crystal	space group	case	theory	remark	result
CuO	P42/mmc	neutral Cu vacancy, under +1.5% of biaxial strain in the (001) plane, 32-atom cell	GGA-PBEsol	-	DOS near EF (about ±0.4 eV) 0.526 states/eV per atom
trigonal Nb2SSeTe2	P3m1, no. 156	-	r2SCAN+rVV10	doubtful: the cell's symmetry or starting geometry may have kept it from a lower structure	DOS near EF (about ±0.4 eV) 0.678 states/eV per atom
trigonal La2Cu6P3	P31m, no. 157	neutral point defect V_Cu (10-fold site), supercell size: 33 atoms	r²SCAN	-	DOS near EF (about ±0.4 eV) 0.368 states/eV per atom
MgTa2Se4	Pnnm	-	GGA-PBEsol	-	polycrystalline transverse sound velocity 2.416 km s⁻¹; θD from the mean sound velocity 293.8 K
hexagonal Zr3IrGa5	P-62m, no. 189	(10-10)-oriented surface, 17.2 Å thin film	PET-OMat-S (machine-learned potential)	-	E_surf 1.36 J/m2
tetragonal Ti2Pd2Ag	P4/mbm, no. 127	(100)-oriented surface, 3.7 Å thin film	optB88-vdW	-	DOS near EF (about ±0.2 eV) 1.620 states/eV per atom
tetragonal Ti2MnIn	P4/mmm, no. 123	point defect Hg_In, 1 of 8 replaced	r²SCAN	-	DOS near EF (about ±0.4 eV) 0.540 states/eV per atom
monoclinic CaSn2Br6	C2/m, no. 12	2D sheet, 1L	LDA	-	ionisation energy 6.66 eV
monoclinic HfTe5	Cm, no. 8	2D sheet, number of layers: 3	HSE06+D3	doubtful	conduction band minimum below the vacuum level 4.26 eV
monoclinic NiWO4	P2_1/c, no. 14	(010)-oriented surface, 7.0 Å thin film	GGA-PBEsol	-	E_surf 0.88 J/m2
MgZn2O3	Pmn21	neutral Zn-on-Mg antisite, 48-atom cell	r²SCAN	-	average outward relaxation of the first-neighbor shell around the defect 0.012 Å; greatest distance moved by any host atom 0.024 Å
monoclinic AgOF	C2/m, no. 12	(010)-oriented surface, 4.8 Å thin film	LDA	doubtful: it includes the strain energy of another functional's geometry	E_surf 0.29 J/m2